[DFT-r2SCAN] Ti4ZrC5 (space group I4/m): G = 180 GPa, modulus of elasticity in tension = 435 GPa
[DFT-r2SCAN] PdBa4 (space group P2/m): G = 5 GPa, modulus of elasticity in tension = 12 GPa
[DFT-r2SCAN] In3Zr7N2 (space group Cmmm): G = 54 GPa, modulus of elasticity in tension = 141 GPa
[r2SCAN+rVV10] AlCuCa2 (space group Fm-3m): G = 21 GPa, modulus of elasticity in tension = 55 GPa